DFT results

| crystal | space group | case | theory | remark | γ_surf [J/m^2] |
|---|---|---|---|---|---|
| intermetallic PtAu3(11-20) surface | P-6m2 | 5.6 Å thick film | DFT (LDA) | doubtful: it includes the strain energy of another functional's geometry | 1.92 |
| rock-salt GaN | Fm-3m | (110) surface, 4.5 Å film | WC | doubtful: it includes the strain energy of another functional's geometry | 2.21 |
| In2Ga3N3As2(010) surface | Cm | 7.2 Å thick film | DFT (PBEsol) | - | 0.66 |
| intermetallic Ag5Cu3(100) surface | C2/m | 4.5 Å thick film | DFT (r2SCAN) | - | 1.24 |
| YCoRuGe2 (yttrium cobalt ruthenium germanide) | I-4m2 | (100) surface, 6.1 Å thick film | DFT (PBEsol) | - | 2.09 |
| Au2Ag3 | R-3m | (10-11) surface, 9.9 Å film | SCAN+rVV10 | doubtful: it includes the strain energy of another functional's geometry | 1.30 |
| intermetallic Fe7Ni2(0001) surface | P-3m1 | 21.9 Å thick film | r2SCAN-L | doubtful: it includes the strain energy of another functional's geometry | 2.64 |
| intermetallic Ca2YZn3(110) surface | P4/mmm | 5.0 Å thick film | PET-OMAD-S (machine-learned potential) | - | 0.75 |
| BaLa4 | I4/mmm | (101) surface, 11.0 Å film | DFT (r2SCAN) | - | 0.68 |
| Ti2HgBr4 (titanium mercury bromide) | C2/m | (010) surface, 8.6 Å thick film | DFT (PBEsol) | - | 0.36 |
| intermetallic CaIn3Bi2(001) surface | C2/c | 13.4 Å thick film | DFT (PBEsol) | - | 0.48 |
| intermetallic Sr2In2Al(001) surface | C2/m | 10.5 Å thick film | hybrid DFT (HSE06) | doubtful: it includes the strain energy of another functional's geometry | 0.63 |
| TiNi4P2 (titanium nickel phosphide) | P42/mnm | (001) surface, 7.0 Å thick film | r2SCAN+rVV10 | - | 2.39 |
| intermetallic SrMgPd2(11-20) surface | R-3m | 9.0 Å thick film | hybrid DFT (HSE06) | doubtful: it includes the strain energy of another functional's geometry | 0.84 |
| intermetallic SrPtAl2(11-20) surface | R-3m | 10.8 Å thick film | DFT (LDA) | doubtful: it includes the strain energy of another functional's geometry | 1.38 |
| Ti3TaCoAl5 | P4mm | (110) surface, 5.9 Å film | PET-OMat-S (machine-learned potential) | - | 1.75 |